DFT results

Task: estimate the r²SCAN result for Li31GdPO8Cl15 (P4mm).
Answer: volume 13.8 Å³ per atom

Q: What does HSE06 give for Cu2ZnSiTe4 (Pna2_1)?
A: The net magnetic moment is 0.00 μB per atom.